First-principles data

According to DFT-r2SCAN, Rb2ZnSnSe4 (I-42m) has a density of 4.70 g/cm³, a formation energy with respect to competing phases of 12 meV/atom and a cohesion energy of 3.05 eV per atom.

According to DFT-HSE06, Al2BeP4Si (I-42m) has a computed energy band gap of 2.01 eV.